Calculated properties

Pt5PbSi [No. 123] was studied in r2SCAN with spin–orbit coupling (remark: The undoped crystal's own electrons and holes change the coefficient by 10 μV/K or more up to 10²¹ per cm³ at 300 K, up to 10²¹ at 600 K and up to 10²¹ at 900 K, and the second set's often at heavier doping and lower temperature too. Those values, of which some even have their sign reversed, hang on the overlap, and on giving electrons and holes the same relaxation time. HSE06 gives these bands no gap), where its thermopower S (undoped, a direction, 300 K) equals 8 μV/K, its thermopower S (undoped, a direction, 600 K) equals 15 μV/K, its thermopower S (undoped, a direction, 900 K) equals 18 μV/K, its intrinsic c-axis thermopower at 300 K equals -20 μV/K, its intrinsic c-axis thermopower at 600 K equals -36 μV/K and its intrinsic c-axis thermopower at 900 K equals -48 μV/K. SrMg2(AsO4)2 [No. 2] was studied in r²SCAN, where its one-dimensional rms displacement of Sr atoms at 0 K equals 0.042 Å, its one-dimensional rms displacement of Mg atoms at 0 K equals 0.052 Å, its one-dimensional rms displacement of As atoms at 0 K equals 0.036 Å and its one-dimensional rms displacement of O atoms at 0 K equals 0.059 Å. Within r²SCAN, cubic antiperovskite La3AlN is found to have a temperature coefficient of resistance (TCR) at 300 K of 0.36 % per K, a ρ(77 K) of 6.9 micro-ohm cm, an electrical resistivity ρ at 300 K of a 8 nm wire oriented along the most favourable of the three axes of 57 micro-ohm cm, a current-weighted carrier mean free path ℓ (300 K) of 6.0 nm, a τ_Drude (300 K) of 12 fs and a Wiedemann–Franz estimate of κ_e at T = 300 K of 19 W m⁻¹ K⁻¹. Within r²SCAN, Sr2RuNbO6 [No. 87] (at 600 K) is found to have a cubic anharmonic force as a percentage of the harmonic force at classical thermal displacements of 20, a percent 4-phonon contribution to τ⁻¹ of heat-carrying phonons of 23 and a percentage contribution of tunneling to thermal conductivity of 26.